Formula; System; Theory; Remark; Result
all-amorphous SiO₂-on-InGaZnO₄ stack; "Zn atom (bonded to 4 O at 1.92 to 2.08 Å; 4.5 Å from the defect's centre; 1.4 Å into the amorphous SiO2 from the interface) at an O vacancy with added N (charge +5; 2.1 Å into the amorphous InGaZnO4 from the interface) in a stack"; HSE06 ΔSCF; "atoms' shifts narrowly missed their lab check; one small model of the interface; includes a wider rearrangement of the stack; an unsure alignment; atoms move off their sites; the passivant doesn't stay bonded at the defect; includes this model's interface dipole"; Zn 2p BE shift (reference: mean peak position inside the amorphous InGaZnO₄, defect absent) 1.84 eV
Mo((CH3)3CN)2Cl2 adsorbed on Mo(110) precovered with 9.1 NH per nm²; slab area 1.75 × 10⁻¹⁴ cm² per cell; optB88-vdW//rev-vdW-DF2; "the same calculation in rev-vdW-DF2 missed its lab check on clean surfaces; the layer rearranges into a higher form than its reference, and a lower one may exist; an adsorbed state may be short-lived; it may split as it lands; the layer has a lower arrangement that the search missed"; weakening of adsorption relative to the clean surface (positive if weaker) 2.10 eV